DFT results

Q: What does r²SCAN+rVV10 give for the reaction La-O + NH3 → La-NH2 + H-O of one molecule with one La-O bond in La<sub>2</sub>Si<sub>2</sub>O<sub>7</sub> glass (at one 2.16 Å bond picked for a low transition state and for a low product, with the attacked La bonded to 6 O, and the leaving O to 3 La at angles of 127° and 138° to the bond, at the transition state) (remark: a learned potential made the glass; the attacked bond doesn't fully break)?
A: The Bader charge of the attacked La is 2.21 e, the Bader charge of the leaving O is -1.35 e, the Bader charge of the molecule's N is -1.43 e and the Bader charge of the transferred H is 0.56 e.